Crystal & Case & Method & Remark & EB(O 1s) (adsorbate-free surface E_vac = 0, calibrated to one experimental line) [eV] & O 1s core-level shift with respect to the substrate line [eV] \\
\hline
amorphous SiO₂ bearing 4.1 OH groups per square nanometer & surface O atom (bonded to H and Si, and to Mg of the adsorbate; 0.4 Å below the adsorbate-free surface's top heavy atom) beside the adsorbed product of the step O-H* + O-Mg(C5H5)* → (O)2Mg* + CpH (earlier: MgCp2 binds at O-H and loses Cp as CpH), at a coverage of 0.69/nm² & PBEsol ΔSCF on r2SCAN+rVV10 geometries & its lab check passed, but had no case like this; one small patch, and a learned potential made the glass; the surface is metastable, as it has a lower form; the product may have lower forms & 540.43 & 2.27 \\